cubic BaSiF6 (Fm-3m), +4.5% biaxial strain in the (001) plane | DFT (PBEsol) | direction-averaged in-plane stress σ_ip (positive for tension): 3.885 GPa
orthorhombic Ba2Zn4Bi3P (C222), +3% biaxial strain in the (001) plane | SOGGA | direction-averaged in-plane stress σ_ip (positive for tension): 2.420 GPa
orthorhombic V2MoO8 (Cmm2), -2% biaxial strain in the (001) plane | r2SCAN meta-GGA (remark: doubtful: two programs disagree under PBEsol) | direction-averaged in-plane stress σ_ip (positive for tension): -5.806 GPa
tetragonal MgCd4O5 (I4/m), -2% biaxial strain in the (100) plane | r2SCAN meta-GGA | direction-averaged in-plane stress σ_ip (positive for tension): -4.906 GPa